Task: estimate the HSE06 result for HfVN₂ (space group #123) (magnetic moments reversed on every other (110) plane).
Answer: magnetic moment 0.00 μB/atom

Q: What does PBE give for TiWAl2Ni2 (space group Imm2)?
A: The formation energy is -0.38 eV/atom.

Task: estimate the r2SCAN+D4 result for zinc-blende AlP (space group F-43m) (on the lattice of GaP).
Answer: Poisson's ratio (Hill average) 0.276, longitudinal speed of sound in a polycrystal 8.362 km/s, transverse speed of sound in a polycrystal 4.653 km/s and elastic Debye temperature 568.5 K
Measurements on unstrained AlP (F-43m) find a Debye temperature of 687 K (300 K).

Q: What does revTPSS give for Na₂HCl (space group #166)?
A: The hole mass (harmonic mean over directions) is 2.362 m_e.

Q: What does WC give for NbN (space group P63mc) (remark: doubtful: it includes the strain energy of another functional's geometry)?
A: The energy relative to the rocksalt structure is 262.2 meV/atom.

Task: estimate the SevenNet-l3i5 (machine-learned potential) result for SrCaHf₂O₆ (space group #121).
Answer: formation energy -3.37 eV/atom

Q: What does PBE give for WO₃ (space group #221)?
A: The calculated band gap is 0.63 eV.
As measured, WO3 (P21/c) has a band gap of 2.7 eV (n-type).

Q: What does HSE06@PBE give for an ultrathin sheet of Hf₂ZrS₂Se₄ (+0.75% in-plane uniaxial strain perpendicular to the shortest lattice vector)?
A: The ionization potential is 6.27 eV.